Computed values

When a neutral Ti-on-Zr antisite defect (TiZr) (site 3 of 3) in N6TiZr5 (#12) (36 atoms/cell) is calculated with DFT (r2SCAN), the DOS within ~0.4 eV of EF is 0.386 states/eV per atom.
When a neutral Se-on-Ni antisite defect (SeNi) (6-fold site) in Ni5PdSe8 (#119) (28 atoms/cell) is calculated with HISS, the DOS within ~0.4 eV of EF is 0.379 states/eV per atom.
When an I dopant on a Br site (IBr) in Ag3Br2Cl2 (#2) (1 in every 10 substituted) is calculated with DFT (PBEsol), the DOS within ~0.4 eV of EF is 0.397 states/eV per atom.
When a neutral N vacancy in Zr6CN2 (P-31m) (27-atom cell) is calculated with DFT (r2SCAN), the DOS within ~0.4 eV of EF is 0.774 states/eV per atom.